DFT results

With LDA, we obtain for rhombohedral La$_{2}$NiO$_{6}$Zn [R$\bar{3}$] (remark: doubtful) an orientationally averaged effective hole mass (harmonic average) of 3.220 m₀.

Calculations on orthorhombic Al$_{6}$As$_{5}$InP$_{2}$ [Imm2] (using the GaAl$_{6}$P$_{2}$As$_{5}$ cell parameters) with PBEsol yield an orientationally averaged effective hole mass (harmonic average) of 0.287 m₀.

Calculations on orthorhombic Mg$_{5}$Se$_{4}$Te [Immm] with LDA yield an orientationally averaged effective hole mass (harmonic average) of 0.427 m₀.

Calculations on Ruddlesden-Popper distrontium titanate [I4/mmm] with LDA yield an orientationally averaged effective hole mass (harmonic average) of 1.461 m₀.

Calculations on triclinic C$_{2}$H$_{7}$N$_{3}$O$_{2}$ [P$\bar{1}$] with rVV10 (remark: doubtful) yield an orientationally averaged effective hole mass (harmonic average) of 3.919 m₀.

Calculations on tetragonal AgBaHfKS$_{4}$ [P$\bar{4}$2c] with r2SCAN yield an orientationally averaged effective hole mass (harmonic average) of 1.557 m₀ and a median energy of optical transitions of 5.967 eV.

Calculations on cubic Pb$_{3}$S$_{4}$Zn [P$\bar{4}$3m] with LMBJ yield an orientationally averaged effective hole mass (harmonic average) of 0.773 m₀.

Calculations on C6H9N5Pd [P-1] (at 2 GPa) with r²SCAN+D3(BJ) (remark: doubtful) yield an orientationally averaged effective hole mass (harmonic average) of 3.022 m₀.

With rVV10, we obtain for C14H14Cl2N2O4Pt [C2/c] (at 4.5 GPa) (remark: doubtful) an orientationally averaged effective hole mass (harmonic average) of 3.859 m₀.

With MVS, we obtain for tetragonal BGa$_{3}$P$_{4}$ [I$\bar{4}$2m] (under 12 GPa) an orientationally averaged effective hole mass (harmonic average) of 0.276 m₀.

With PBEsol, we obtain for trigonal LaNbO$_{6}$Zr [P$\bar{3}$1c] (using the LaTiNbO$_{6}$ cell parameters) an orientationally averaged effective hole mass (harmonic average) of 0.950 m₀, a VRH shear modulus G of 51.06 GPa, a VRH Young's modulus of 140.0 GPa, an elastic stiffness c11 of 311.3 GPa and an elastic stiffness c12 of 199.3 GPa.

Calculations on PbMoO4 [I41/a] (at 16 GPa) with PBEsol yield an orientationally averaged effective hole mass (harmonic average) of 0.909 m₀.

Calculations on monoclinic AgCNS [C2/c] (under +2.25% shear between [100] and [010]) with PBEsol (remark: doubtful: it relaxed to a cell whose proportions differ from the given one's by over 8%) yield an orientationally averaged effective hole mass (harmonic average) of 1.059 m₀, an energy relative to the unstrained structure of 0.460 meV atom⁻¹ and a shear stress τ of 0.377 GPa.

With rVV10, we obtain for triclinic C$_{5}$H$_{6}$N$_{2}$O$_{5}$ [P$\bar{1}$] ((001)-plane biaxial strain: +2.4%) an orientationally averaged effective hole mass (harmonic average) of 2.163 m₀, an energy relative to the unstrained structure of 0.942 meV atom⁻¹ and an average in-plane stress (tensile positive) of 0.682 GPa.

Calculations on CuAu-type GaInP$_{2}$ ((001)-plane biaxial strain: +1.2%) with PBEsol yield an orientationally averaged effective hole mass (harmonic average) of 0.158 m₀, an energy relative to the unstrained structure of 2.067 meV atom⁻¹ and an average in-plane stress (tensile positive) of 1.262 GPa.

With BEEF-vdW, we obtain for rhombohedral Al$_{5}$AsGa$_{3}$Sb$_{7}$ [R3m] (remark: doubtful: the gap is so narrow that the bands may be inverted) an orientationally averaged effective hole mass (harmonic average) of 0.088 m₀.

With TASK, we obtain for trigonal CdGeIn$_{2}$O$_{5}$ [P3m1] an orientationally averaged effective hole mass (harmonic average) of 1.787 m₀.

With PBEsol, we obtain for trigonal Ca$_{2}$CdO$_{3}$ [P$\bar{3}$m1] (using the Ca$_{2}$MgO$_{3}$ cell parameters) an orientationally averaged effective hole mass (harmonic average) of 0.747 m₀, a VRH shear modulus G of 80.00 GPa, a VRH Young's modulus of 210.1 GPa, an elastic stiffness c11 of 299.6 GPa and an elastic stiffness c12 of 130.1 GPa.

With PBEsol, we obtain for tetragonal AgCs$_{4}$O$_{2}$RbSe [P4/mmm] (remark: doubtful) an orientationally averaged effective hole mass (harmonic average) of 1.470 m₀.

Calculations on triclinic CdMgSSe$_{2}$Zn [P1] (P1-ordered, unlike-pair fraction 56%) with r2SCAN yield an orientationally averaged effective hole mass (harmonic average) of 0.425 m₀ and an E − E(C2 ordering) of -0.198 meV atom⁻¹.

With PBEsol, we obtain for tetragonal Cd$_{5}$OTe$_{4}$ [I$\bar{4}$m2] (uniaxially strained by -1.2% along [001]) an orientationally averaged effective hole mass (harmonic average) of 0.751 m₀, an energy relative to the unstrained structure of 0.329 meV atom⁻¹ and a uniaxial stress (+ tensile, − compressive) of -0.290 GPa.

With r2SCAN, we obtain for rhombohedral Al$_{4}$AsGa$_{3}$P$_{6}$ [R3m] an orientationally averaged effective hole mass (harmonic average) of 0.297 m₀.

Calculations on triclinic AlGa$_{3}$Na$_{4}$O$_{8}$ [P1] (using the Cu$_{4}$AlGa$_{3}$O$_{8}$ cell parameters) with r2SCAN (remark: doubtful) yield an orientationally averaged effective hole mass (harmonic average) of 4.485 m₀.

With r2SCAN, we obtain for orthorhombic lutetium(III) oxide [Cmcm] an orientationally averaged effective hole mass (harmonic average) of 1.135 m₀.